compound; symmetry; case; functional; remark; result
ZrO2: monoclinic ZrO2 with 1 H added, in charge state +1, structure 94f585; -; -; r2SCAN meta-GGA; -; E_rel (start = 0) -0.79 eV
ScInF6; P2/c; -; r²SCAN+rVV10; -; formation energy per atom -3.6 eV atom⁻¹
hexagonal InPtY; No. 189; -; r2SCAN meta-GGA; -; cell volume per atom 22 A^3/atom
monoclinic Rh7Si6Te8; No. 14; -; r²SCAN+rVV10; -; formation energy per atom -0.5 eV atom⁻¹
tetragonal HgSnTe4Tl2; No. 121; -; DFT (PBEsol); -; formation energy per atom -0.2 eV atom⁻¹
cubic NiRuY2; No. 221; -; r2SCAN meta-GGA; -; "volumetric mass density 7.22 g/cm3; E_compound − E_competing phases 0 meV per atom; cohesive energy (E_coh) 5.15 eV atom⁻¹; DOS(EF) 0.29 per eV per atom"
pyrochlore La2Ti2O7; Fd-3m; -; r2SCAN meta-GGA; -; net spin moment 0.0 μB/atom
CuZnS2; P-4m2; compare: mixture; BEEF-vdW; -; "DFT formation energy E_form (BEEF-vdW) -0.493 eV atom⁻¹; BEEF-vdW ensemble standard deviation of the formation energy 0.099 eV atom⁻¹; uncertainty in the energy above the competing-phase mixture 11 meV per atom; fraction of ensemble samples in which its formation from the competing phases is energetically favourable 1 %"
Li-doped CdTe (10^18.3 cm⁻³) grown at 1000 °C with an anion share of 0.3; -; -; our DFT code (r²SCAN); in holes, at the solubility limit; log10 of the maximum achievable doping in cm⁻³ 19.10
CrSBr; Pmmn; -; r²SCAN+rVV10; -; formation energy per atom -1.1 eV atom⁻¹
Si: the Si(001) surface with 3 Al and 1 O added, structure f13a5f; -; -; our DFT code (PBEsol); -; E_rel (start = 0) 0.34 eV
Os(0001) surface at a temperature of 400 °C and a pressure of 10000 Pa; -; -; our DFT code (PBE); counted from water less hydrogen; O adsorbate energy -0.06 eV
Zn2TeCl2; I-4m2; -; r²SCAN+rVV10; -; cell volume per atom 25 A^3/atom
triclinic Al2GeLi6O8; No. 2; element: Li, temperature: 600, vacancies: 2; PET-MAD corrected by r²SCAN, by classical dynamics; -; "log10 of the Li tracer diffusion coefficient (or its upper bound) at 600 K with 2% Li vacancies, from MD with a DFT-corrected potential -6.06 cm²/s; log σ_ion (or upper bound) for Li at T = 600 K and 2% Li-site vacancy concentration -0.55 log₁₀ of S/cm; activation energy for Li diffusion with 2% Li vacancies from MD with a DFT-corrected potential 0.32 eV"
Cs; Fm-3m; (111) surface; r²SCAN+rVV10; -; specific surface energy 0.1 J/m2
hexagonal BaPt(10-10) surface; No. 187; -; DFT (PBE); may be polar; specific surface energy 0.3 J/m2
SrCdGeS4; Ama2; -; r2SCAN meta-GGA; -; net spin moment 0.0 μB/atom
rhombohedral Cl8Cu2Hg3; No. 166; hydrogen in an interstitial position (H_i); the study of a defect in HSE06 (on r²SCAN+rVV10's structures); -; "donor ionisation energy EC − ED calculated with HSE06 0.24 eV; acceptor transition level of the defect above the valence band maximum (HSE06) 1.61 eV; deepest defect level from the nearest band edge (HSE06) 0.24 eV"
monoclinic AlLa2Ru2; No. 14; -; r2SCAN meta-GGA; -; net spin moment 0.0 μB/atom
GaAs containing 1.3×10¹⁴ Cd atoms/cm³ and strained by +0.315%; -; -; VASP (PBEsol); the next with an even envelope; spacing to the next energy level 10.4 meV
tetragonal OsReSi3; No. 116; -; r2SCAN meta-GGA; -; computed energy gap 0.0 eV
NbRh; P4/mmm; (101) surface; DFT (PBE); -; work function 4.5 eV
CeP2; P21/c; -; r²SCAN+rVV10; the magnetic order is undecided; "max. atomic moment 0.88 μ_B; magnetization 0.17 T; absolute DOS spin polarization at EF 78 %; energy change from FM to the most stable non-FM ordering 4 meV per magnetic atom"
HfO2: polar orthorhombic HfO2 with 1 N, 1 Zr and 3 H added, and 1 Hf and 1 O removed, in charge state +2, structure 5f618f; -; -; our DFT code (PBEsol); -; E_rel (start = 0) -0.26 eV